Simulation summary

Mo2RuAl3 (#194) | GGA-PBEsol | intrinsic resistivity at 300 K: 41.4 micro-ohm cm
TiRhP (P-62m) | GGA-PBEsol (remark: doubtful) | intrinsic resistivity at 300 K: 115.5 micro-ohm cm
ZrMoN (Pmn21) | GGA-PBEsol | intrinsic resistivity at 300 K: 32.2 micro-ohm cm
SrCu2In2 (I4/mmm) | r²SCAN | intrinsic resistivity at 300 K: 11.1 micro-ohm cm
BaLuCu2Ge2 (#164) | r²SCAN | intrinsic resistivity at 300 K: 51.8 micro-ohm cm
γ''-NbNi3 | GGA-PBEsol | intrinsic resistivity at 300 K: 10.7 micro-ohm cm
BaPdSnSi2 (#107) | r²SCAN | intrinsic resistivity at 300 K: 19.7 micro-ohm cm
MoPt (P21/m) | GGA-PBEsol | intrinsic resistivity at 300 K: 22.6 micro-ohm cm
BaZnGa (Imm2) | r²SCAN | intrinsic resistivity at 300 K: 108.4 micro-ohm cm
IrPd2Al4 (Cmmm) | GGA-PBEsol | intrinsic resistivity at 300 K: 11.1 micro-ohm cm
Zr6AlO (R-3) | r²SCAN | intrinsic resistivity at 300 K: 106.0 micro-ohm cm
CdZrZnSn (Pmmm) | GGA-PBEsol | intrinsic resistivity at 300 K: 11.3 micro-ohm cm